Calculated properties

Calculations on Hf<sub>5</sub>Ge<sub>2</sub>Si<sub>2</sub> (Cmce) with r²SCAN yield a hafnium 5d density of states at the Fermi energy per eV per hafnium atom of 0.83, a germanium 4s density of states at the Fermi energy per eV per germanium atom of 0.014, a germanium 4p density of states at the Fermi energy per eV per germanium atom of 0.20 and a silicon 3p density of states at the Fermi energy per eV per silicon atom of 0.10.
With r²SCAN, we obtain for SrMgPdSi<sub>2</sub> (I-4m2) a strontium 4d density of states at the Fermi energy per eV per strontium atom of 0.28, a palladium 4d density of states at the Fermi energy per eV per palladium atom of 0.23 and a silicon 3p density of states at the Fermi energy per eV per silicon atom of 0.39.
Calculations on LaAuSb<sub>2</sub> (I4/mmm) with r2SCAN+rVV10 yield a lanthanum 5d density of states at the Fermi energy per eV per lanthanum atom of 0.16, a lanthanum 4f density of states at the Fermi energy per eV per lanthanum atom of 0.075, a gold 5d density of states at the Fermi energy per eV per gold atom of 0.056, an antimony 5s density of states at the Fermi energy per eV per antimony atom of 0.022 and an antimony 5p density of states at the Fermi energy per eV per antimony atom of 0.28.
With r2SCAN+rVV10, we obtain for Y<sub>5</sub>AlTe<sub>4</sub> (I4/m) an yttrium 4d density of states at the Fermi energy per eV per yttrium atom of 0.58, an aluminum 3p density of states at the Fermi energy per eV per aluminum atom of 0.21, a tellurium 5s density of states at the Fermi energy per eV per tellurium atom of 0.004 and a tellurium 5p density of states at the Fermi energy per eV per tellurium atom of 0.064.
Calculations on LaIrAl (Pbcm) with r²SCAN yield a lanthanum 5d density of states at the Fermi energy per eV per lanthanum atom of 0.51, a lanthanum 4f density of states at the Fermi energy per eV per lanthanum atom of 0.062, an iridium 5d density of states at the Fermi energy per eV per iridium atom of 0.23 and an aluminum 3p density of states at the Fermi energy per eV per aluminum atom of 0.32.
Calculations on Ti<sub>2</sub>Ir<sub>3</sub>Sn<sub>2</sub> (R3m) with r²SCAN yield a titanium 3d density of states at the Fermi energy per eV per titanium atom of 1.16, an iridium 5d density of states at the Fermi energy per eV per iridium atom of 0.69, a tin 5s density of states at the Fermi energy per eV per tin atom of 0.030 and a tin 5p density of states at the Fermi energy per eV per tin atom of 0.23.
With r²SCAN, we obtain for Ni2CuZn5 (I4/mmm) a nickel 3d density of states at the Fermi energy per eV per nickel atom of 0.61, a copper 3d density of states at the Fermi energy per eV per copper atom of 0.11 and a zinc 3d density of states at the Fermi energy per eV per zinc atom of 0.009.
With r²SCAN, we obtain for MgHfTa (Cmme) a hafnium 5d density of states at the Fermi energy per eV per hafnium atom of 1.09 and a tantalum 5d density of states at the Fermi energy per eV per tantalum atom of 0.99.
Calculations on Nb₄InSiC₂ (P6̄m2) with r²SCAN yield a niobium 4d density of states at the Fermi energy per eV per niobium atom of 0.62, an indium 5s density of states at the Fermi energy per eV per indium atom of 0.002, an indium 5p density of states at the Fermi energy per eV per indium atom of 0.11, a silicon 3p density of states at the Fermi energy per eV per silicon atom of 0.31 and a carbon 2p density of states at the Fermi energy per eV per carbon atom of 0.066.
With r²SCAN, we obtain for HfNiZn<sub>5</sub> (P4/mmm) a hafnium 5d density of states at the Fermi energy per eV per hafnium atom of 0.97, a nickel 3d density of states at the Fermi energy per eV per nickel atom of 0.38 and a zinc 3d density of states at the Fermi energy per eV per zinc atom of 0.009.
With r²SCAN, we obtain for Ba<sub>6</sub>SrMg<sub>2</sub> (C2/m) a barium 5d density of states at the Fermi energy per eV per barium atom of 0.77 and a strontium 4d density of states at the Fermi energy per eV per strontium atom of 0.68.
With r²SCAN, we obtain for Cs2ScU3O12 (R-3m) a scandium 3d density of states at the Fermi energy per eV per scandium atom of 0.036, a uranium 6d density of states at the Fermi energy per eV per uranium atom of 0.009, a uranium 5f density of states at the Fermi energy per eV per uranium atom of 0.27 and an oxygen 2p density of states at the Fermi energy per eV per oxygen atom of 0.51.
Calculations on Cu<sub>7</sub>Au<sub>3</sub>Ga<sub>4</sub> (C2/m) with r²SCAN yield a copper 3d density of states at the Fermi energy per eV per copper atom of 0.10, a gold 5d density of states at the Fermi energy per eV per gold atom of 0.099, a gallium 4s density of states at the Fermi energy per eV per gallium atom of 0.088 and a gallium 4p density of states at the Fermi energy per eV per gallium atom of 0.40.
Calculations on Tm<sub>5</sub>Sb<sub>3</sub> (Pnma) with r2SCAN+rVV10 yield a thulium 5d density of states at the Fermi energy per eV per thulium atom of 0.86, an antimony 5s density of states at the Fermi energy per eV per antimony atom of 0.007 and an antimony 5p density of states at the Fermi energy per eV per antimony atom of 0.083.
Calculations on TiTa<sub>5</sub>C<sub>6</sub> (C2/m) with r²SCAN yield a titanium 3d density of states at the Fermi energy per eV per titanium atom of 0.61, a tantalum 5d density of states at the Fermi energy per eV per tantalum atom of 0.42 and a carbon 2p density of states at the Fermi energy per eV per carbon atom of 0.14.
With r²SCAN, we obtain for Sc<sub>3</sub>IrSi<sub>3</sub> (Pnma) a scandium 3d density of states at the Fermi energy per eV per scandium atom of 0.71, an iridium 5d density of states at the Fermi energy per eV per iridium atom of 0.43 and a silicon 3p density of states at the Fermi energy per eV per silicon atom of 0.15.